Computed values

crystal  method  result  expt.
L12 FePt3  LAK  a-axis length 3.949 Å  a = 3.88 Å (L1_2)
hübnerite (manganese(II) tungstate)  rev-vdW-DF2  E_form -2.11 eV atom⁻¹  formation enthalpy -312.5 kcal/mol (298 K, combustion calorimetry)